First-principles data

B2GP-PLYP-D3(BJ)//ωB97X-D3(BJ) predicts that gaseous Nb(NMe2)5 (name: pentakis(dimethylamido)niobium) (remark: not checked against measurements) has a vertical IE of 6.91 eV, an adiabatic ionization potential of 6.07 eV, an adiabatic EA of 0.15 eV and a vertical photodetachment energy of the anion of 0.53 eV.

rev-vdW-DF2 gives c-CCH(O)CHCHCHCH/Ir(211) a nearest surface Ir distance from adsorbate O of 1.98 Å, a nearest surface Ir distance from adsorbate C of 2.06 Å, an intra-adsorbate O–C bond length of 1.41 Å and a longest C-C bond length in the adsorbate of 1.56 Å.

r2SCAN meta-GGA predicts that the C interstitial at SiO$_2$/4H-SiC interfaces on the two polar faces (0.7 Å into the 4H-SiC from interface 2, the C face, (000-1), of 4H-SiC against SiO2, bonded to 1 C + 3 Si at charge +2, bonded to 1 C + 1 H + 2 Si at charge -2) (remark: one site in one model; the same calculation in HSE06 missed its lab check) has an effective Hubbard correlation energy U of the defect at charge +1 of 0.69 eV.

HSE06 on r2SCAN+rVV10 geometries gives Al–Y co-doped polar o-phase HfO$_2$ (Pca2_1) with Al on 6.25% and Y on 6.25% of cation sites, compensated by vacancies on 3.12% of O sites (unstressed, one Hf$_{28}$Al$_2$Y$_2$O$_{62}$ SQS, +P to −P along the lowest unconstrained path located, 32 f.u. switched) (remark: not checked against measurements; the polar phase is strongly distorted) an energy barrier for polarization reversal of 26.1 meV per formula unit.

r2SCAN+rVV10 gives the reaction Ru(cymene)(chd) → C16H21Ru* + H* (by C-H scission; Ru(cymene)(chd) = (1,3-cyclohexadiene)(p-cymene)ruthenium) on Cu$_2$O(100) with bridging OH at an areal density of 5.6/nm², standing in for copper's native oxide (slab cell with a surface area of 1.43 nm²) (remark: this method missed its lab check on barriers; a lower path may exist; crowded by its periodic images) an activation barrier from the adsorbed state of 1.56 eV.

r2SCAN meta-GGA gives substitutional O on the C site in 4H-SiC (lowest-energy configuration for each charge state) (remark: not checked against measurements) a lowest diagonal component of the elastic dipole tensor in its principal axes, for charge state +2 and a Fermi level at the valence band edge (positive if it swells the crystal) of -7.9 eV, a middle of the three eigenvalues of the elastic dipole P, charge state q = +2, Fermi level pinned at the VBM, P > 0 for expansion of 1.5 eV and a P$_{max}$(q = +2, E$_F$ = E$_{VBM}$), largest eigenvalue of the elastic dipole tensor (positive = expansion) of 1.5 eV.

transition-state theory on ωB97M-V//r2SCAN+rVV10 gives the reaction [C11H19O2]* + Ru(tmm)(CO)3 → [C11H19O2]Ru(tmm)(CO)2* + CO (Ru(tmm)(CO)3 = tricarbonyl(trimethylenemethane)ruthenium) at a full inhibitor layer of 2,2,6,6-tetramethyl-3,5-heptanedione (enol) (bound by Hthd + NH2* → C11H19O2* + NH3; 1.7 per nm²), less one molecule per cell, on non-crystalline Si$_3$N$_4$ with 4.3 surface NH$_2$ and 4.3 surface NH per square nanometer (surface cell area 1.16 nm², p = 10 Pa) (remark: not checked against measurements; an unconfirmed saddle; its edge-sharing tetrahedra may be unusually reactive; one patch of a glass that a learned potential made; the reference layer relaxed to a lower form; the slab has a lower form; with estimated vibrations) a log10(k/s⁻¹) from the adsorbed state at 250 °C of -7.4.

B3LYP-D4/C-PCM predicts that the second transition state in the aqueous cleavage of the Si-C bond of SiF3-CH3 (a cluster model of a low-k organosilicate) by OH⁻ (1 further explicit water, etchant at 1 mol/L, associative path; at this point: Si-O forms, Si-C breaks and H transfer) has a distance between the central Si and the leaving C of 2.189 Å, a modulus of the imaginary frequency ω$_i$ of 1451 cm^-1, a forming Si–O bond distance of 1.912 Å and an attack angle relative to the bond to the leaving group of 78 degrees.

r2SCAN meta-GGA gives substitutional B on the Mg site in B1 MgO (defect charge -1, B relaxes away from the ideal site) a shortest B–O distance among the neighbors of B and of its initial site of 1.37 Å, a radial force constant for the shortest B–O contact (counting O atoms neighbouring B or its unrelaxed site) of 24.9 eV/Å², a distance r(B–O) for the 2nd to 5th nearest of the O atoms adjacent to B or to its site before relaxation of 2.41 Å, a stretching constant k(B–O) for the 2nd–5th nearest O among atoms neighboring B or its starting site of 1.5 eV/Å², a 6th shortest B···O contact distance among O atoms adjacent to B or to its initial position of 2.94 Å and a B–O stretching force constant for the 6th nearest O among the neighbors of B and of its initial site of 1.4 eV/Å².

r2SCAN-D4//ωB97X-D3(BJ) predicts that the gas-phase dissociative electron attachment e⁻ + BH2(iPr) → BH2⁻ + iPr (remark: not checked against measurements; a ground state's spin is unsure) has a reaction threshold energy from thermochemistry at 0 K of 3.33 eV.

dielectric-dependent range-separated hybrid r2SCAN predicts that Te substitutional at the Se site of freestanding single-layer 1T-SnSe$_2$ (remark: one charge is never the lowest in HSE06 (negative U); such values missed their lab check) has an E(2+/+) - E$_{VBM}$ of 0.54 eV, an E$_{CBM}$ - E(2+/+) of 1.82 eV and a (+2/+1) charge transition level relative to the vacuum level of -6.50 eV.

r2SCAN meta-GGA gives a missing aluminum atom on the C2/m CuAl(20-1) surface terminated by a mixed aluminum–copper layer (topmost atoms moved to the most stable positions found in the ideal cut's cell, axes with β = 125°) (remark: not checked against measurements; its lowest form is Cu vacancy plus Cu on Al's site; this form of the face wouldn't be stable in equilibrium) a 300 °C effective formation energy referred to the bulk crystal at stoichiometry of 0.30 eV.